Simulation summary

HSE06 on r2SCAN geometries predicts that a Zn atom (bonded to 4 O; 2.90 Å from the defect) at an O vacancy holding one H (charge -1; as H on metal; the missing O was bonded to 1 In and 3 Zn; nearest metals Zn at 1.5 Å, Zn at 2.0 Å, Zn at 2.1 Å, In at 2.1 Å and In at 3.5 Å) in amorphous In-Zn oxide (In:Zn = 1:3) (remark: such values missed their lab check; a learned potential made the glass; it may ionize in a larger cell; metals trap two of the electrons, and in HSE06 such forms are almost never as stable as charge +1) has a ⁶⁷Zn quadrupole coupling constant (C_Q) of 17.6 MHz. r2SCAN+rVV10 gives a free-standing (110) film of 5 cation layers cut from zinc blende (F-43m) GaN (indexed with a = 4.5 Å, b = 4.5 Å, c = 4.5 Å, no adsorbates) (remark: not checked against measurements) a magnitude of the cation off-centring relative to the anions, parallel to the surface, at the centre of the film of 0.046 Å and a magnitude of the out-of-plane cation–anion polar displacement at the film center of 0.000 Å. PBEsol ΔSCF on r2SCAN+rVV10 geometries gives a C atom (bonded to H and 2 N; C-N 1.33 to 1.35 Å) of intact adsorbed 1,2,4-triazole on amorphous HfO2 with 6.7 OH per nm² (coverage 0.84 per nm²) (remark: its lab check passed, but had no case like this; one small patch, and a learned potential made the glass; less sure, as electrons probably drifted into a level that the hole pulls down) a C 1s core-electron binding energy (CEBE) from the adsorbate-free substrate's vacuum level on a scale anchored to one measured line of 291.17 eV. DFT (r2SCAN) gives an O atom (bonded to 1 In, 1 Ga and 1 Zn; 2.42 Å from the defect) at interstitial H (charge -1; as a hydroxyl; nearest metals Zn at 2.6 Å, Zn at 2.7 Å, In at 2.7 Å, In at 2.9 Å and Zn at 3.4 Å) in amorphous InGaZnO4 (remark: not checked against measurements; a learned potential made the glass; it may ionize in a larger cell; metals trap two of the electrons, and in HSE06 such forms are almost never as stable as charge +1; without the cell's charged background, about 0.2 eV higher per unit of positive charge; with the core hole its sign may differ) a ΔE_B(O 1s, initial state) with respect to the pristine-film O average of -0.33 eV and a change in the atom's initial-state O 1s binding energy on introducing the defect of -0.03 eV. HSE06-D3(BJ)//r2SCAN+rVV10 gives the reaction N-[C2H6ClSi]* + MoO2Cl2 → N-MoOCl2(O[C2H6ClSi])* at a full inhibitor layer of dichlorodimethylsilane (bound by SiMe2Cl2 + H* → SiC2H6Cl* + HCl; 2.6 per nm²) on a-Si3N4 with 4.3 NH2/nm² and 4.3 NH/nm² (supercell area of 1.16 nm²) (remark: not checked against measurements; an unconfirmed saddle; its edge-sharing tetrahedra may be unusually reactive; one patch of a glass that a learned potential made; the slab has a lower form) a transition-state energy referenced to the reactants at infinite separation of 1.52 eV and a reaction barrier from the adsorbed state of 2.50 eV. hybrid DFT (HSE06) predicts that CsCl-type PdSc (remark: not checked against measurements) has a ballistic conductance per unit area across the (001) plane of 0.843 ×10¹⁵ S/m², a ballistic conductance per unit area across the (110) plane of 0.965 ×10¹⁵ S/m², a ballistic conductance per unit area across the (111) plane of 1.02 ×10¹⁵ S/m² and a mean ballistic G/A, averaged over all planes of 0.959 ×10¹⁵ S/m². PBEsol ΔSCF on r2SCAN+rVV10 geometries gives a surface Ru atom (bonded to 6 Al and 4 Ru, and to Si of the adsorbate; 0.1 Å above the adsorbate-free surface's top heavy atom) beside reacted SiH2 (split into SiH (on Ru) and H (on Ru)) on bare RuAl(110) surface (θ = 1.00 nm⁻²) (remark: its lab check passed, but had no case like this; other products may be lower) a Ru 3d5/2 binding energy shift relative to the substrate peak of 0.19 eV. r2SCAN ΔSCF on r2SCAN+rVV10 geometries gives an O atom (in H5HfO3Si; bonded to H and Hf; accepting an H bond from O; one of 2 alike) of the adsorbed product of the step Hf-O-H* + SiH3(NiPr2) → Hf-O-SiH3* + HNiPr2 (earlier: HfCl4 binds at O-H and loses Cl as HCl, then H2O replaces the grafted group's Cl with OH, releasing HCl (three times)) on (101) surface of α-cristobalite SiO2 with a single-silanol density of 4.9 nm⁻² (θ = 0.61 nm⁻²) (remark: its lab check passed, but had no case like this; the product may have lower forms) an O 1s core-electron binding energy (CEBE) from the adsorbate-free substrate's vacuum level on a scale anchored to one measured line of 537.69 eV, an O 1s binding energy shift relative to the substrate peak of -0.28 eV, an O 1s initial-state shift vs. the substrate line of -0.25 eV and a final-state contribution to the O 1s core-level shift relative to the substrate peak of -0.03 eV. RPBE//rev-vdW-DF2 predicts that the reaction Ru(C2H5)Cp(CO)2* → Ru(CH3CH)Cp(CO)2* + H* on Ru(0001) precovered with 10.1 H per nm² (A = 1.59 nm²) (remark: the search may have missed a lower arrangement of the layer; further bonds break past the saddle) has an activation energy (E_a) relative to the adsorbed reactant state of 0.54 eV, an apparent activation barrier, referenced to the gas-phase reactant of 0.57 eV and a ΔE_TS relative to the clean surface (gas-phase reference for both) of 0.45 eV. r2SCAN+rVV10//rev-vdW-DF2 gives the reaction WOCl4* + BH2* → WOCl3* + BH2Cl* on W(110) (remark: the same calculation in rev-vdW-DF2 missed its lab check; only an estimate, as no saddle converged; further bonds break past the saddle) an activation energy relative to the separately adsorbed reactants of 0.60 eV. optB88-vdW//rev-vdW-DF2 predicts that O* + NH* → N* + OH* on Mo(321) (remark: not checked against measurements) has a reaction energy E_rxn, non-interacting separate adsorbates of 0.51 eV. RPBE//rev-vdW-DF2 predicts that Si-terminated CoSi2(111) with an adlayer of NO (A = 1.12 nm²) (remark: not checked against measurements; the surface itself rearranges; at best metastable in rev-vdW-DF2) has a mean adsorption energy per adsorbate at 8.1 per nm² (negative values mean binding) of -1.23 eV. r2SCAN+rVV10 gives the reaction Si-O + HCl → Si-Cl + H-O of one molecule with one Si-O bond in amorphous Si36O75H6 cell representing SiO2 with one OH per six silicon atoms (in the transition-state structure for one 1.61 Å bond of the attacked SiO4 unit, selected for a low-energy TS, the leaving O bridging 2 Si at an angle of 140°) (remark: the glass is a bond-switching model; the highest of 2 saddles; a higher saddle may lie on the way) a Si···O separation of the attacked centre and the leaving atom of 2.13 Å, a distance between the attacked Si and the Cl of the molecule of 2.13 Å, a r(Cl_mol···H_transferred) of 2.54 Å and a leaving O–transferred H separation of 0.97 Å. B3LYP-D4/C-PCM predicts that the first transition state in the aqueous cleavage of the In-O bond of In(OH)2(H2O)-OZn(OH)(H2O)2 (a cluster model of an oxide of In, Ga, Zn or Sn, such as IGZO or ITO) by HCl (3 further explicit waters, etchant at 1 mol/L, its parts already together, a path on which the metal first binds the new group; at this point: In-Cl forms) has an In–O(leaving group) distance of 2.129 Å, an unsigned wavenumber of the imaginary mode of 46 cm-1, a r(In–Cl, forming) of 3.407 Å and a forming bond–leaving group bond angle of 64 deg. DFT-PBEsol gives the band of the symmetric Ge-H stretch of GeH2 bonded to Ge (one mode per cell) at the reacting site after the step Ge2H6(g) → Ge2H5* + H* (at neighbouring atoms of two dimers in one row (bare Si and bare Si)) on Si(001)-2×1 surface without adsorbates (simulation cell of 2.4 nm²) (remark: the product may have lower forms) a vibrational frequency in the harmonic approximation of 2074 cm-1. RPBE//rev-vdW-DF2 predicts that the CH3C* → CH3* + C* step on the tetragonal MoSi2(112) surface with Si termination has an activation energy (E_a) relative to the adsorbed reactant state of 2.37 eV.